Computed values

[PBEsol] Ti6N (space group P-31m), neutral V_Ti center, simulation box of 28 atoms: near-Fermi-level density of states (DOS, window half-width ≈ 0.4 eV) = 1.053 states/eV per atom